First-principles data

Crystal & Space group & Functional & Pd 4d PDOS per atom integrated over occupied states & Barycentre of the filled part of the Pd 4d band referenced to the Fermi energy [eV] & Sn 5s PDOS per atom integrated over occupied states & Barycentre of the filled part of the Sn 5s band referenced to the Fermi energy [eV] & Sn 5p PDOS per atom integrated over occupied states & Barycentre of the filled part of the Sn 5p band referenced to the Fermi energy [eV] \\
\hline
Pd8SnBi2 & C2/m & r²SCAN & 9.4 & -2.74 & 1.3 & -8.23 & 2.5 & -4.03 \\